r²SCAN ΔSCF run on a-InGaZnO4 model prepared by cooling at 270 K/ps, O atom (neighbours Ga at 1.78 Å (which has 4 O), Zn at 1.94 Å (4 O), Zn at 2.00 Å (3 O); 2.73 Å from the defect) at an O vacancy holding one H (charge +1; as H on metal; the missing O was bonded to 1 In, 1 Ga and 2 Zn; nearest metals Zn at 1.6 Å, In at 2.2 Å, Zn at 2.6 Å, Ga at 3.1 Å and In at 3.4 Å) (remark: not checked against measurements; a learned potential made the glass; includes a lasting rearrangement of the glass; without the cell's charged background, about 0.2 eV higher per unit of positive charge) finished: O 1s chemical shift in binding energy, referenced to the average of all O sites in the defect-free film = -0.17 eV
PBEsol ΔSCF on r²SCAN geometries run on alpha-quartz SiO2, substitutional B on the Si site paired with an interstitial Li atom, charge 0, atom: O with 1 B at 1.52 Å, 1 Si at 1.61 Å and 1 Li at 1.87 Å, 1.5 Å from the defect (remark: such values missed their lab check) finished: O 1s core-level binding energy shift from the defect-free crystal = -0.57 eV